Computed values

Task: estimate the HSE06 on r2SCAN geometries result for a Ga atom (bonded to 5 O; 2.77 Å from the defect) at an O vacancy holding two H (charge +2; as one H on metal and a hydroxyl; the missing O was bonded to 3 Ga; nearest metals Ga at 1.8 Å, Ga at 1.8 Å, Ga at 2.5 Å, Ga at 3.3 Å and Ga at 3.4 Å) in amorphous Ga-Zn oxide (Ga:Zn = 5:1) (remark: such values missed their lab check; a learned potential made the glass).
Answer: ⁷¹Ga C_Q 23.0 MHz

Q: What does LAK on r2SCAN geometries give for a Ga atom (bonded to 5 O; 3.70 Å from the defect) at an O vacancy holding one H (charge +1; as H on metal; the missing O was bonded to 3 Ga; nearest metals Ga at 1.9 Å, Ga at 2.1 Å, Ga at 2.4 Å, Ga at 3.4 Å and Ga at 3.6 Å) in a-In-Ga-O (cation ratio In:Ga = 1:5) (remark: such values missed their lab check; a learned potential made the glass; includes a lasting rearrangement of the glass)?
A: The ⁷¹Ga C_Q is -12.5 MHz.

Task: estimate the r²SCAN result for a Ga atom (bonded to 4 O; 3.00 Å from the defect) at an O vacancy holding one H (charge +1; as H on metal; the missing O was bonded to 1 In, 2 Ga and 1 Zn; nearest metals Ga at 1.8 Å, Zn at 2.2 Å, In at 2.4 Å, Ga at 3.1 Å and Zn at 3.5 Å) in amorphous In-Ga-Zn-O (In:Ga:Zn = 2:3:1) (remark: such values missed their lab check; a learned potential made the glass; includes a lasting rearrangement of the glass; the sign means little, as η is near 1).
Answer: ⁷¹Ga C_Q -21.4 MHz and EFG asymmetry parameter η 0.96

Task: estimate the LAK on r2SCAN geometries result for a Ga atom (bonded to 4 O; 2.98 Å from the defect) at interstitial H (charge -1; as H on metal; nearest metals In at 1.8 Å, In at 2.0 Å, Ga at 2.7 Å, Ga at 2.9 Å and Ga at 3.0 Å) in a-In-Ga-O (cation ratio In:Ga = 1:2) (remark: such values missed their lab check; a learned potential made the glass; usually not the lowest form at this charge).
Answer: ⁷¹Ga C_Q 9.8 MHz